Calculated properties

GeNiO3 in R3c / DFT (PBEsol) (remark: not the ground state; doubtful: the gap is so narrow that the bands may be inverted) / hole effective mass (harmonic mean over directions): 2.341 m0
Cl4Cs2Sr in I4/mmm / HLE16 (remark: doubtful) / hole effective mass (harmonic mean over directions): 5.985 m0
Br3CaI3In2Pb in P1 / r2SCAN+SOC / hole effective mass (harmonic mean over directions): 1.105 m0
Al4AsGa2Sb5 in R3 / DFT-LDA / hole effective mass (harmonic mean over directions): 0.163 m0 / ΔH_mix relative to Al2GaSb3 (R3) and Al2GaAs3 (R3): 0.037 meV/atom
Cs2TaOF5 in I4mm / HLE17 (remark: doubtful) / hole effective mass (harmonic mean over directions): 5.471 m0
As3BiCd2Si2 in C2 / r2SCAN+rVV10 / hole effective mass (harmonic mean over directions): 0.078 m0
Ba2I2MgO2 in I4/mmm / LAK (remark: doubtful) / hole effective mass (harmonic mean over directions): 0.869 m0
Mg2S4TeZn3 in R3m / r2SCAN+D4 / hole effective mass (harmonic mean over directions): 0.422 m0
O5P2Rb2S in Imm2 / DFT-LDA / hole effective mass (harmonic mean over directions): 1.840 m0
Cd4SSeTe2 in R3m / DFT (r2SCAN) / hole effective mass (harmonic mean over directions): 0.236 m0
Be3CdMg2Se6 in C2 / TM / hole effective mass (harmonic mean over directions): 0.444 m0 / ΔH_mix relative to BeMgSe2 (P-4m2) and BeCdSe2 (P-4m2): -0.916 meV/atom
Li4N4SnTi in C2/m / PBEsol+U / hole effective mass (harmonic mean over directions): 0.607 m0 / G_VRH: 102.8 GPa / isotropic Young's modulus in the Voigt–Reuss–Hill (VRH) scheme: 242.7 GPa / frequency of the highest optical mode at Γ in the computed cell: 632.0 cm⁻¹ / ν_H: 0.180 / longitudinal sound velocity v_l (polycrystalline): 7.724 km/s
C6CaMgN6O6Sr in R3 / vdW-DF2 / hole effective mass (harmonic mean over directions): 2.812 m0 / frequency of the highest optical mode at Γ in the computed cell: 1476 cm⁻¹ / ΔH_mix relative to Ca2MgN6C6O6 (R-3) and Sr2MgN6C6O6 (R-3): 2.223 meV/atom
Al3GaIn2N6 in P3m1 / DFT (r2SCAN) / hole effective mass (harmonic mean over directions): 0.708 m0
HfMg3N6TiZr in C2 / DFT (PBEsol) / hole effective mass (harmonic mean over directions): 0.447 m0 / G_VRH: 142.2 GPa / isotropic Young's modulus in the Voigt–Reuss–Hill (VRH) scheme: 343.5 GPa / frequency of the highest optical mode at Γ in the computed cell: 663.2 cm⁻¹ / ΔH_mix relative to Mg3HfTi2N6 (C2/m) and Mg3HfZr2N6 (C2/m): 10.52 meV/atom / ν_H: 0.208
Au2CdSeSiTe3 in Cm / DFT (r2SCAN) / hole effective mass (harmonic mean over directions): 0.177 m0
CdMg3STe3 in R3m / TM (remark: doubtful) / hole effective mass (harmonic mean over directions): 0.433 m0
Sc2C3N6 in C2/m / MS1 / hole effective mass (harmonic mean over directions): 1.284 m0
AgBa2ReO6 in Fm-3m / DFT-LDA / hole effective mass (harmonic mean over directions): 0.686 m0
KCsLi2S2 in P4mm / DFT (r2SCAN) / hole effective mass (harmonic mean over directions): 1.149 m0
CdGeS4Zn in I-4 / DFT-LDA / hole effective mass (harmonic mean over directions): 0.395 m0
ScAlO3 in Pm-3m / TASK / hole effective mass (harmonic mean over directions): 0.674 m0
K2Sb2Th in P-3m1 / MS1 (remark: doubtful) / hole effective mass (harmonic mean over directions): 0.451 m0
ClF3H2Na2 in Pm / HLE17 (remark: doubtful) / hole effective mass (harmonic mean over directions): 2.332 m0
AuLuOS in Cmme / DFT (PBEsol) (remark: doubtful: the gap is so narrow that the bands may be inverted) / hole effective mass (harmonic mean over directions): 0.301 m0
RbAlCl6 in P1 / r2SCAN+D3(BJ)-ATM (remark: doubtful) / hole effective mass (harmonic mean over directions): 4.471 m0
K2InCoO4 in Cm / DFT (r2SCAN) (remark: doubtful) / hole effective mass (harmonic mean over directions): 9.307 m0
AuI2K3 in I4/mmm / DFT-LDA (remark: doubtful) / hole effective mass (harmonic mean over directions): 4.247 m0
Ag4Cs3KO4 in P1 / DFT (r2SCAN) (remark: doubtful) / hole effective mass (harmonic mean over directions): 0.866 m0
Cd4BrCl7 in Pm / r2SCAN+D4 (remark: doubtful) / hole effective mass (harmonic mean over directions): 1.310 m0
CdHgSe3Zn in P3m1 / TASK / hole effective mass (harmonic mean over directions): 0.245 m0
O9PbTi4 in C2 / DFT (r2SCAN) / hole effective mass (harmonic mean over directions): 2.857 m0